Computed values

| formula | space group | method | volumetric mass density [g/cm^3] | mean NN distance [Å] | a [Å] | cell parameter along the b axis [Å] | cell parameter along the c axis [Å] | conventional unit cell angle β [°] |
|---|---|---|---|---|---|---|---|---|
| Au₃PTe₂S₂ | #7 | PBEsol | 7.595 | 2.280 | 6.498 | 7.006 | 10.86 | 123.6 |